NbAs (niobium arsenide) [R3m, no. 160] (constrained to the ZrAs lattice) was studied in DFT-LDA, where its electronic density of states near the Fermi level (within about 0.2 eV) equals 1.014 states/eV per atom and its average Fermi velocity equals 2.993 10⁵ m/s.